## Ag8Ge3Hg4NbS8Te8 (C2)
HSE06 hybrid DFT results
calculated band gap: 0.5 eV

## antiperovskite OPbSr3
r2SCAN meta-GGA results
remark: without spin-orbit coupling
calculated band gap: 0.1 eV

## BaSb2Se4 (P21/c)
HSE06 hybrid DFT results
calculated band gap: 1.6 eV

## Sr6YSc(BO3)6 (R-3)
HSE06 hybrid DFT results
calculated band gap: 6.5 eV

## CdIn8P8S8Zn7 (P1)
HSE06 hybrid DFT results
calculated band gap: 1.7 eV

## Sb2Te4Zn (R-3m)
r²SCAN+rVV10 results
calculated band gap: 0.0 eV

## RaF2 (radium fluoride) (Fm-3m)
HSE06 hybrid DFT results
calculated band gap: 7.9 eV

## Hg2SiTe4 (I-4)
HSE06 hybrid DFT results
calculated band gap: 1.3 eV

## B4La2O9 (P-1)
r2SCAN meta-GGA results
calculated band gap: 5.3 eV

## Ca2BiVO6 (calcium bismuth vanadium oxide) (Cmc21)
HSE06 hybrid DFT results
calculated band gap: 4.2 eV

## Ag3V4O12 (silver vanadium oxide) (P2/c)
r²SCAN+U results
calculated band gap: 0.2 eV

## EuAlF5 (europium aluminum fluoride) (Immm)
r2SCAN meta-GGA results
calculated band gap: 0.8 eV

## S4SeZn5 (I-4m2)
HSE06 hybrid DFT results
calculated band gap: 3.0 eV

## Ca7MgTi8Te8O48 (P312)
r²SCANh results
calculated band gap: 4.0 eV

## TmCuSb2 (P4/nmm)
HSE06 hybrid DFT results
remark: 4f levels left out
calculated band gap: 0.0 eV

## Dy2Cd7 intermetallic (P-3m1)
r2SCAN meta-GGA results
remark: 4f levels left out
calculated band gap: 0.0 eV